With DFT-r2SCAN, we obtain for LiAgAu2Ti2O6 (space group C2/m, No. 12) an enthalpy of formation of -2.01 eV/atom.

With DFT-r2SCAN, we obtain for V4B11 (space group P6/mmm, No. 191) an enthalpy of formation of -0.22 eV/atom.